Calculated properties

Q: What does DFT-r2SCAN give for trigonal Pb3Zn3V2TeO14 in P321, trigonal?
A: The pressure derivative of the highest mode frequency is -0.1 cm-1/GPa, the Grüneisen parameter γi of the highest-wavenumber mode is 0.00, the minimum mode Grüneisen parameter γ_min (ω ≥ 50 cm-1) is -2.2 and the B0 is 66 GPa.

Task: estimate the DFT-r2SCAN result for hexagonal Nd3MnGaS7 in P6_3, hexagonal.
Answer: pressure derivative of the highest mode frequency 7.9 cm-1/GPa, Grüneisen parameter γi of the highest-wavenumber mode 1.26, minimum mode Grüneisen parameter γ_min (ω ≥ 50 cm-1) 0.2 and B0 61 GPa